film of I4/mmm ZrAl3(101) on P-1 Mg2V2O7(001) / r²SCAN+rVV10 (remark: this method failed a lab check: work of separation) / ideal work of separation (W_sep) 1.67 J/m^2
film of Pmmn CrSBr(001) on F-43m GaAs(110) / r²SCAN+rVV10 / ideal work of separation (W_sep) 0.162 J/m^2 / shortest nearest-neighbor distance across the interface 3.67 Å / interface dipole potential 0.200 eV
F-43m InP(110) on P42/mnm GeO2(110) / r²SCAN+rVV10 / ideal work of separation (W_sep) 0.663 J/m^2 / shortest nearest-neighbor distance across the interface 1.71 Å / interface dipole potential -1.49 eV
Ni(111) bonded to SrO(001) / r²SCAN+rVV10 (remark: this method failed a lab check: a work of adhesion's change between two substrates) / separation work 0.970 J/m^2 / work of adhesion Wad (at most 2γ_metal) 0.966 J/m^2 / contact angle θ 128 deg
film of F-43m CdSe(110) on Fm-3m SnTe(100), lattice match 2 / r²SCAN+rVV10 / ideal work of separation (W_sep) 0.327 J/m^2 / shortest nearest-neighbor distance across the interface 2.98 Å / interface dipole potential 0.675 eV
film of P2/c MgWO4(010) on P41212 TeO2(101) / r²SCAN+rVV10 / ideal work of separation (W_sep) 0.660 J/m^2 / shortest nearest-neighbor distance across the interface 2.18 Å / interface dipole potential 0.450 eV
film of I4/mmm Y2BiO2(001) on Pnma Ni3B(010) / r²SCAN+rVV10 / ideal work of separation (W_sep) 3.12 J/m^2 / shortest nearest-neighbor distance across the interface 2.56 Å / contact potential difference Φ(Y2BiO2) − Φ(Ni3B) -0.908 eV
film of P21/m V2O5(001) on F-43m InSb(110) / r²SCAN+rVV10 / ideal work of separation (W_sep) 0.726 J/m^2 / shortest nearest-neighbor distance across the interface 2.07 Å / interface dipole potential 2.59 eV
film of Fm-3m Ag(100) on F-43m ScPdSb(100) / r²SCAN+rVV10 (remark: this method failed a lab check: work of separation) / ideal work of separation (W_sep) 1.69 J/m^2
Fm-3m Pt(100) on R-3m CdCN2(01-12) / r²SCAN+rVV10 (remark: this method failed a lab check: work of separation) / ideal work of separation (W_sep) 1.32 J/m^2
film of Pm-3n V3Sn(110) on F-43m ZnSe(110) / r²SCAN+rVV10 (remark: this method failed a lab check: work of separation) / ideal work of separation (W_sep) 2.59 J/m^2
film of Pa-3 RuTe2(110) on F-43m BN(110) / r²SCAN+rVV10 / ideal work of separation (W_sep) 0.451 J/m^2 / shortest nearest-neighbor distance across the interface 2.37 Å / interface dipole potential -0.344 eV